Simulation summary

Q: What does LAK on r2SCAN geometries give for a Ga atom (bonded to 4 O; 2.43 Å from the defect) at interstitial H (charge +1; as a hydroxyl; nearest metals Ga at 2.4 Å, Ga at 2.5 Å, Ga at 2.9 Å, Ga at 3.0 Å and Ga at 3.0 Å) in Ga-Zn-O in the amorphous phase (Ga:Zn at. ratio 5:1) (remark: such values missed their lab check; a learned potential made the glass)?
A: The ⁷¹Ga quadrupolar coupling constant C_Q is -13.0 MHz.

Task: estimate the LAK on r2SCAN geometries result for a Ga atom (bonded to 4 O; 2.14 Å from the defect) at an O vacancy with two H 3.9 and 4.1 Å away (charge 0; as two H on metals; the missing O was bonded to 3 Ga; the metals nearest to the vacant site are Ga at 2.1 Å, Ga at 2.1 Å, Ga at 2.8 Å, Ga at 2.9 Å and Ga at 2.9 Å) in In-Ga-O in the amorphous phase (In:Ga at. ratio 1:5) (remark: such values missed their lab check; a learned potential made the glass; includes a lasting rearrangement of the glass).
Answer: ⁷¹Ga quadrupolar coupling constant C_Q -19.0 MHz

Task: estimate the HSE06 on r2SCAN geometries result for a Ga atom (bonded to 4 O; to 5 O without the defect; 2.95 Å from the defect) at interstitial H (charge +1; as a hydroxyl; nearest metals Ga at 2.4 Å, Ga at 2.5 Å, Ga at 2.5 Å, Ga at 2.6 Å and Ga at 3.0 Å) in amorphous Ga2O3 (a-Ga2O3) (remark: such values missed their lab check; a learned potential made the glass).
Answer: ⁷¹Ga quadrupolar coupling constant C_Q -19.2 MHz